Calculated properties

r2SCAN predicts that Sc4BSeS2 (space group I-4m2) has an imaginary part of the interband dielectric function at 0.5 eV of 11, an imaginary part of the interband dielectric function at 0.75 eV of 6.5, an imaginary part of the interband dielectric function at 1 eV of 11, an imaginary part of the interband dielectric function at 1.25 eV of 15, an imaginary part of the interband dielectric function at 1.5 eV of 12 and an imaginary part of the interband dielectric function at 2 eV of 8.2. r2SCAN predicts that EuB2S4 (space group P2_1/c) has a G-modulus of 28.6 GPa, an elastic modulus (E) of 72.5 GPa, a Poisson's ratio σ of 0.27, a crystallographic density D_x of 3.86 g/cm³, a bulk modulus (K) of 50.1 GPa and a universal anisotropy factor A_U of 0.82. r2SCAN predicts that TiCr2Al5 (space group I4/mmm) has a G-modulus of 78.1 GPa, an elastic modulus (E) of 189 GPa, a Poisson's ratio σ of 0.21, a crystallographic density D_x of 3.95 g/cm³, a bulk modulus (K) of 108 GPa and a universal anisotropy factor A_U of 0.90. r2SCAN gives Cr2MnRu (space group Pmmm) a density of states at the Fermi level of 0.63 per eV per atom. r2SCAN predicts that SrAl3Ge (space group I4mm) has an absorption cross section per unit volume of a small sphere in water from 400 to 700 nm of 12 μm²/μm³ and an absorption cross section per unit volume of a small sphere in water from 700 to 1350 nm of 4.8 μm²/μm³. r2SCAN+U gives Fe3(HPO4)4·4H2O (space group P21/c) a number of 3d electrons per iron atom in filled states of 5.8, a Fe 3d-band center vs. VBM (occupied states) of -5.76 eV, a number of 1s electrons per hydrogen atom in filled states of 0.4, a H 1s-band center vs. VBM (occupied states) of -8.67 eV, a number of 3p electrons per phosphorus atom in filled states of 1.1 and a P 3p-band center vs. VBM (occupied states) of -6.73 eV. r2SCAN gives Ba12Au6Zn (space group Im-3) a bandgap calculated with spin–orbit coupling (SOC) of 0.00 eV. r2SCAN+rVV10 shifted to the HSE06 gap predicts that Cd4SiSe6 (space group Cc) has a n (λ = 589 nm, E at 19° to c) of 2.81, a n (E ∥ b, λ = 589 nm) of 2.82 and a refractive index at 589 nm in a direction 39° from the a axis of 2.86. r2SCAN predicts that Zr3Al3Si2 (space group P-62m) has an imaginary part of the interband dielectric function at 3 eV of 20 and an imaginary part of the interband dielectric function at 5 eV of 13. r2SCAN gives K2CuPdF6 (space group I4/mmm) a formation energy per atom of -2.25 eV/atom. r2SCAN gives Zn4MnS5 (space group P3m1) a second-order elastic constant C11 of 116 GPa, a second-order elastic constant C12 of 54.9 GPa, a second-order elastic constant C13 of 46.2 GPa, a second-order elastic constant C33 of 142 GPa, a second-order elastic constant C44 of 25.0 GPa and a second-order elastic constant C14 of 0.2 GPa. r2SCAN shifted to the HSE06 gap gives Ca3Be6(B3O10)(BO3)2F (space group P6_3/m) an ordinary-ray index of refraction at a wavelength of 589 nm of 1.68 and a c-axis refractive index at 589 nm of 1.65. r2SCAN gives Tl2Sn(PO4)2 (space group P-3) a nearest-neighbour bond length d(P–O) of 1.52 angstrom, a nearest-neighbour bond length d(Sn–O) of 2.04 angstrom and a nearest-neighbour bond length d(Tl–O) of 2.88 angstrom. r2SCAN gives Sr2Bi2O5 (space group P2_1/m) a compression modulus of 50 GPa. r2SCAN+rVV10 predicts that In2Se5 (space group C2/c) has a ⟨V_Bader⟩(In) of 19.7 Å^3 and a ⟨V_Bader⟩(Se) of 30.9 Å^3. r2SCAN shifted to the HSE06 gap gives RaPm2PdO5 (space group P4/mbm) a long-wavelength index of refraction of 2.17, an ion-clamped dielectric constant of 4.70, a real part of the complex refractive index at 589 nm of 2.22, a zero-frequency electronic birefringence Δn(0) of 0.069, a Δn(589 nm) of 0.086 and an Abbe number of 28.